With PBE+D3(BJ), we obtain for In3Ga5Se8 (Cm) an average spacing between neighboring layers of 8.094 Å.
Calculations on neutral interstitial Cd in Cd5Hg2SeTe6 (#44) (28-atom cell) with DFT-r2SCAN yield a maximum atomic displacement in the host lattice of 1.663 Å.
With DFT-PBE, we obtain for BaSr2Ti2SnO9 (#156) a low-frequency dielectric constant of 367.4.
Calculations on a (110) film of TaC (about 8 Å thick, with Ti for the outermost Ta) with DFT-r2SCAN yield an average distance from each atom to its closest neighbor of 2.012 Å, a height difference Δz between the highest and lowest atoms of 6.667 Å and a substituent–host nearest-neighbor distance in the film of 1.976 Å.
Calculations on Ge3Si8P (#1) (middle pair) with DFT-PBE (remark: doubtful: the cells may differ in a second way, such as a distortion that only some of them made, so their differences needn't come from the stated change) yield a pairwise interaction energy ΔE_int (positive = repulsive) of 0.028 eV.
With PET-MAD-S 1.6 (machine-learned potential), we obtain for the (100) surface of WMoN2 (Pnnm) (9.8 Å film) a γ_surf of 1.98 J/m2.
With PET-OMat-S (machine-learned potential), we obtain for Y3C2Br (#164) a heat of formation of -0.87 eV/atom.
With DFT-PBE, we obtain for the (100) surface of CoNiSi4 (P4/nmm) (3.8 Å film) a γ_surf of 1.47 J/m2.
With DFT-PBEsol, we obtain for the intermetallic NbWMo(0 1 0) surface (#42) (9.0 Å film) a γ_surf of 3.05 J/m2.
Calculations on a S atom occupying an As lattice site in K2Mg2SbAs (#15) (1 in 4) with DFT-r2SCAN (remark: doubtful) yield an energy of substitution of 0.19 eV.
Calculations on the GeSiO4(1 0 0) surface (#65) (12.3 Å film) with DFT-PBE yield a valence band maximum below the vacuum level of 8.01 eV.
With WC, we obtain for the (110) surface of B2 CoAl (Pm-3m) (10.1 Å film) (remark: doubtful: it includes the strain energy of another functional's geometry) a γ_surf of 2.40 J/m2.